compound; case; method; remark; ΔE_ads before reaction (negative if bound) [eV]; reaction energy from separated reactants to separated products [eV]; overall reaction energy at the best site found, separated reactants to separated products [eV]; reaction energy to the adsorbed product state, referenced to the separated reactants, before desorption [eV]; E_des of the gaseous product [eV]
hydroxylated bixbyite In2O3(111), with 3.4 bridging OH per nm²; reaction O-H* + InBr3 → O-InBr2* + HBr (first ligand exchange), 1.78 nm² cell; r2SCAN+rVV10; not checked against measurements; -2.66; -0.30; -0.55; -0.71; 0.41